We ran DFT-r2SCAN on the Co-Cu-Sn compound CoCuSn$_6$ (space group R-3) and found that its lowest optical-branch frequency at the BZ center (negative for an imaginary mode) is 16.16 cm^-1.